Formula & Case & Functional & Remark & log10[uptake rate on Ru(0001) / uptake rate on HfO$_{2}$] at 150 °C & log10[uptake rate on Ru(0001) / uptake rate on HfO$_{2}$] at 250 °C \\
\hline
bare Ru(0001) versus amorphous HfO2 with 6.7 OH per nm² & initial uptake of HfCl4 after the inhibitor (dimethylamino)trimethylsilane (100 Pa; a layer with a one-molecule gap in each cell wherever it stays), precursor at 10 Pa & transition-state theory on optB88-vdW//r2SCAN+rVV10 (no better than guessing on published processes) & r2SCAN+rVV10 missed its lab check on sticking probabilities; first steps on ideal surfaces, not a film's selectivity; one patch of a glass that a learned potential made; this approach missed its lab check on selectivity; uptake on HfO2 may be too high; uptake on Ru(0001) may be too high & 0.0 & 0.0 \\